First-principles data

According to PBEsol on HSE06 geometries, Ga on Mg's site next to Li on Mg's site in MgO (space group Fm-3m) (charge +1, spin 1/2, about Cs symmetry, nucleus: O with 5 Mg at 2.14 to 2.22 Å and 1 Li at 2.31 Å, with the most spin) (remark: HSE06, which gave the structure, may spread the hole too far) has an isotropic ¹⁷O hyperfine coupling a of -14.3 MHz, an axial ¹⁷O hyperfine coupling b (A∥ = a + 2b) of -50.3 MHz, a quadrupole coupling eQVzz/h of ¹⁷O of -6.13 MHz and a net spin on the atom (in its Voronoi cell) of 0.341 electrons.
According to PBEsol on HSE06 geometries, a F substitutional on O neighboring a Si substitutional on Hf in o-HfO2 (space group Pca21) (charge 0, spin 1/2, on the O site with 3 Hf at a mean 2.10 Å, about C1 symmetry, nucleus: O with 1 Si at 1.70 Å and 2 Hf at 2.10 to 2.23 Å, 1.7 Å from the atom with the most spin) (remark: this charge is never the stable one; the electron may be partly the host's own) has an isotropic ¹⁷O hyperfine coupling a of -40.4 MHz, an axial ¹⁷O hyperfine coupling b (A∥ = a + 2b) of -5.81 MHz, a quadrupole coupling eQVzz/h of ¹⁷O of -3.01 MHz and a net spin on the atom (in its Voronoi cell) of 0.040 electrons.
At the PBEsol on HSE06 geometries level, a La substitutional on Al neighboring Cu at an interstitial site in α-Al2O3 (space group R-3c) (charge 0, spin 1/2, about C1 symmetry, nucleus: O with 4 Al at 1.85 to 1.99 Å, 2.4 Å from the atom with the most spin) (remark: this charge is never the stable one) shows an isotropic ¹⁷O hyperfine coupling a of -68.1 MHz, an axial ¹⁷O hyperfine coupling b (A∥ = a + 2b) of -7.45 MHz, a quadrupole coupling eQVzz/h of ¹⁷O of 2.08 MHz and a net spin on the atom (in its Voronoi cell) of 0.055 electrons.
At the HSE06 hybrid DFT level, a F substitutional on O neighboring a Ti substitutional on Hf in HfZrO4 (space group Pc) (polar orthorhombic phase, Hf and Zr in alternate (001) planes, charge 0, spin 1/2, on the O site with 2 Hf and 1 Zr at a mean 2.11 Å, about C1 symmetry, nucleus: O with 1 Ti at 2.10 Å, 1 Hf at 2.11 Å and 2 Zr at 2.14 to 2.24 Å, 2.1 Å from the atom with the most spin) shows an isotropic ¹⁷O hyperfine coupling a of 1.66 MHz, an axial ¹⁷O hyperfine coupling b (A∥ = a + 2b) of -3.05 MHz, a quadrupole coupling eQVzz/h of ¹⁷O of -0.67 MHz, a field-gradient asymmetry η of 0.58, a net spin on the atom (in its Voronoi cell) of 0.021 electrons and a net p spin on the atom (in its PAW sphere) of 0.005 electrons.